DFT results

| Crystal | Symmetry | Theory | Volume-normalized absorption cross section of a small nanosphere in water (400–700 nm) [μm²/μm³] | Volume-normalized absorption cross section of a small nanosphere in water (700–1350 nm) [μm²/μm³] |
|---|---|---|---|---|
| intermetallic La₂MgPd₃Al₄ | P4̄m2 | r2SCAN | 27 | 5.7 |
| strontium palladium hydride SrPdH₃ | Pm3̄m | r2SCAN | 46 | 5.1 |
| tantalum cobalt boride Ta₃CoB₇ | Cmcm | r2SCAN | 14 | 3.9 |
| Sc₆GeP₂Se₃ | C2/m | r2SCAN | 15 | 9.7 |